DFT (r2SCAN) gives C15 Mo2Zr a current spin polarisation (positive for majority spin) of 0.00 %, a lowest plasma frequency ωp along any direction of 5.09 eV, an intraband plasma frequency maximised over crystal directions of 5.09 eV, a resistivity–mean free path product of 12.0 10⁻¹⁶ Ω m², a resistivity × electron MFP, best axis of 12.0 10⁻¹⁶ Ω m² and a ρ × λ (worst-case axis) of 12.0 10⁻¹⁶ Ω m². DFT (r2SCAN) predicts that rhombohedral TaMgC2 in R-3m has a current spin polarisation (positive for majority spin) of 0.00 %, a lowest plasma frequency ωp along any direction of 3.51 eV, an intraband plasma frequency maximised over crystal directions of 5.82 eV, a resistivity–mean free path product of 11.4 10⁻¹⁶ Ω m², a resistivity × electron MFP, best axis of 9.2 10⁻¹⁶ Ω m² and a ρ × λ (worst-case axis) of 22.5 10⁻¹⁶ Ω m². DFT (r2SCAN) gives trigonal Zr2HfC2 in P-3m1 a current spin polarisation (positive for majority spin) of 0.00 %, a lowest plasma frequency ωp along any direction of 2.25 eV, an intraband plasma frequency maximised over crystal directions of 3.39 eV, a resistivity–mean free path product of 21.7 10⁻¹⁶ Ω m², a resistivity × electron MFP, best axis of 18.2 10⁻¹⁶ Ω m² and a ρ × λ (worst-case axis) of 35.0 10⁻¹⁶ Ω m². DFT (r2SCAN) predicts that Cu2In3Al in P-4m2 has a current spin polarisation (positive for majority spin) of 0.00 %, a lowest plasma frequency ωp along any direction of 7.63 eV, an intraband plasma frequency maximised over crystal directions of 7.99 eV, a resistivity–mean free path product of 10.1 10⁻¹⁶ Ω m², a resistivity × electron MFP, best axis of 9.8 10⁻¹⁶ Ω m² and a ρ × λ (worst-case axis) of 10.7 10⁻¹⁶ Ω m². DFT (r2SCAN) predicts that hexagonal Ho2CsTe3 in P63/mmc has a current spin polarisation (positive for majority spin) of 0.00 %, a lowest plasma frequency ωp along any direction of 0.74 eV, an intraband plasma frequency maximised over crystal directions of 3.33 eV, a resistivity–mean free path product of 39.8 10⁻¹⁶ Ω m², a resistivity × electron MFP, best axis of 27.2 10⁻¹⁶ Ω m² and a ρ × λ (worst-case axis) of 538.4 10⁻¹⁶ Ω m². DFT (r2SCAN) predicts that monoclinic V5Zr3Si in C2/m has a current spin polarisation (positive for majority spin) of 22 %, a lowest plasma frequency ωp along any direction of 1.62 eV, an intraband plasma frequency maximised over crystal directions of 2.36 eV, a resistivity–mean free path product of 20.4 10⁻¹⁶ Ω m², a resistivity × electron MFP, best axis of 15.0 10⁻¹⁶ Ω m² and a ρ × λ (worst-case axis) of 27.9 10⁻¹⁶ Ω m². DFT (r2SCAN) predicts that PaOsGe in Pnma has a current spin polarisation (positive for majority spin) of 0.00 %, a lowest plasma frequency ωp along any direction of 1.66 eV, an intraband plasma frequency maximised over crystal directions of 2.09 eV, a resistivity–mean free path product of 30.9 10⁻¹⁶ Ω m², a resistivity × electron MFP, best axis of 26.9 10⁻¹⁶ Ω m² and a ρ × λ (worst-case axis) of 38.0 10⁻¹⁶ Ω m². DFT (r2SCAN) gives TiNiZn2 in Fm-3m a current spin polarisation (positive for majority spin) of 0.00 %, a lowest plasma frequency ωp along any direction of 3.07 eV, an intraband plasma frequency maximised over crystal directions of 3.07 eV, a resistivity–mean free path product of 16.8 10⁻¹⁶ Ω m², a resistivity × electron MFP, best axis of 16.8 10⁻¹⁶ Ω m² and a ρ × λ (worst-case axis) of 16.8 10⁻¹⁶ Ω m².